[LDA] ordered AlP0.5As0.5 in #115, ordered, space group P-4m2, 67% unlike pairs (remark: doubtful: it includes the strain energy of another functional's geometry): ΔE relative to the P-4m2 ordered structure (22% unlike pairs) = 0.595 meV atom⁻¹
[PBEsol] ordered Al0.5Ga0.5P in #115, ordered, space group P-4m2, 67% unlike pairs: ΔE relative to the P-4m2 ordered structure (22% unlike pairs) = 2.539 meV atom⁻¹